First-principles data

Calculations on BaLiS3Y [P21/m, monoclinic] with AM05 (remark: doubtful: it includes the strain energy of another functional's geometry) yield an E_f of -1.9 eV/atom. With HSEsol, we obtain for Nb2PtV [P42/mmc, tetragonal] (spins antiparallel between neighbouring (001) planes) an electronic density of states near the Fermi level (within about 0.4 eV) of 0.554 states/eV per atom, a highest spin magnetic moment among all atomic sites of 1.876 Bohr magnetons and a ΔE with respect to the FM-initialized state of -223.2 meV per V atom.